Crystal & Space group & Case & Functional & Valence band maximum below the vacuum level [eV] \\
\hline
potassium hexafluoroiridate(V) & R-3 & (01-12) surface, outermost layer F, subsurface F, from the bulk band edges & DFT-r2SCAN & 7.28 \\
Sr3Co2O5Cl2 & Imm2 & (110) surface, ending in CoO over O, from the bulk band edges & r²SCAN+U & 6.32 \\